Simulation summary

Compound  Space group  Case  Functional  Work function φ [eV]
tetragonal Co2Pt  I4/mmm  (110) surface plane, film thickness 5.6 Å  PBEsol  5.18
rhombohedral Pt2CuIn4  R-3m  (10-11) surface plane, film thickness 7.4 Å  HSEsol  4.14